| compound | space group | system | method | remark | result |
|---|---|---|---|---|---|
| LaWB₄ | Pbam | - | DFT (r2SCAN) | - | net spin moment 0.00 Bohr magnetons per atom |
| CuHgBe₂GaTe₅ | P2₁ | - | r2SCAN+rVV10 | - | volume per atom 26.3 Å³ per atom |
| Nd₂SmPa₃O₁₂ | Fddd | - | DFT (r2SCAN) | - | B0 205 GPa |
| SnV₆O₁₂ | R3̄ | - | DFT (r2SCAN) | the magnetic order is undecided | net spin moment 0.53 Bohr magnetons per atom |
| Mo9Zn7Al20 | C2/m | - | OFR2 | - | calculated energy gap 0.00 eV |
| Ba2AgSb | Fm-3m | neutral Ag vacancy | r2SCAN+rVV10 | - | ΔM_tot per vacancy 0.88 μB |
| (101̄1)-oriented YTaN₂ surface | P6₃/mmc | - | DFT (r2SCAN) | - | surface energy per unit area 2.23 J/m2 |
| Sr₄UON₄ | I4/m | - | DFT (r2SCAN) | - | E_form -1.62 eV/atom |